Within hybrid DFT (HSE06), neutral lanthanum on the platinum site (site 1 of 3) in La$_{2}$Pt$_{4}$GeSi$_{3}$ (space group No. 115) (supercell of 30 atoms) is found to have a density of states within about 0.4 eV of the Fermi level of 0.352 states/eV per atom.
Within DFT (PBEsol), ScFe$_{6}$Sn$_{6}$ (space group No. 191) is found to have a density of states within about 0.4 eV of the Fermi level of 0.834 states/eV per atom, a spin polarisation near the Fermi level of -29.35 % and a largest spin moment on one atom of 2.106 μB.